According to r2SCAN+rVV10, monoclinic Sr<sub>2</sub>Ru<sub>3</sub>O<sub>10</sub>(10-1) deposited on hexagonal NiAs(10-11) has a work of separation of 1.67 J m⁻², a shortest distance across the interface of 1.77 Å and a work function of the film minus that of the substrate of 0.423 eV.

At the r2SCAN+rVV10 level, rock-salt KF(100) deposited on monoclinic Ga<sub>2</sub>O<sub>3</sub>(100) shows a work of separation of 0.522 J m⁻², a shortest distance across the interface of 1.98 Å and a dipole-induced potential shift at the interface of -2.29 eV.

According to r2SCAN+rVV10, monoclinic Ta<sub>2</sub>O<sub>5</sub>(100) deposited on 4H SiC(11-20) has a work of separation of 2.23 J m⁻², a shortest distance across the interface of 1.71 Å and a dipole-induced potential shift at the interface of 0.134 eV.

At the r2SCAN+rVV10 level, bcc Na(110) deposited on tetragonal V<sub>3</sub>B<sub>2</sub>(201) shows a work of separation of 1.49 J m⁻², a shortest distance across the interface of 2.65 Å and a work function of the film minus that of the substrate of -1.59 eV.

At the r2SCAN+rVV10 level, orthorhombic LaGaO<sub>3</sub>(001) deposited on cubic GaP(110) shows a work of separation of 1.43 J m⁻², a shortest distance across the interface of 1.97 Å and a dipole-induced potential shift at the interface of -1.46 eV.

At the r2SCAN+rVV10 level, orthorhombic NiSi(001) deposited on 4H SiC(11-20) (remark: this method failed a lab check: work of separation) shows a work of separation of 3.15 J m⁻².

At the r2SCAN+rVV10 level, a film of cubic TiN(100) on rhombohedral RbLaS2(10-14) (remark: this method failed a lab check: work of separation) shows a work of separation of 0.689 J m⁻².

At the r2SCAN+rVV10 level, fcc Al(111) deposited on orthorhombic La<sub>3</sub>TaO<sub>7</sub>(100), fit 3 (remark: this method failed a lab check: work of separation) shows a work of separation of 0.740 J m⁻².